Computed values

Compound	Symmetry	Case	Method	Remark	Result
tetragonal B₂Te₅	I4/m	(100)-oriented surface, d_slab = 3.8 Å	PBEsol	doubtful: the cell's symmetry or starting geometry may have kept it from a lower structure	work function Φ 5.1 eV
GeSi2N4	Pm	Al substituting for Si (site 4 of 4), 1 in 8	PBE	doubtful: the moment doesn't fit the electron count, so bands are partly filled on this k-mesh	net magnetic moment of the simulation cell (spin only) 0.747 Bohr magnetons; highest spin moment of any atom 0.121 Bohr magnetons
cubic zinc phosphide (Zn₃P₂)	Ia3̄	-	r2SCAN	-	a 11.34 Å
monoclinic FeCo₃	P2/m	-	LDA	-	electronic density of states near the Fermi level (within about 0.2 eV) 0.955 states/eV per atom; spin polarization near the Fermi level -68.29 %; highest spin moment of any atom 2.599 Bohr magnetons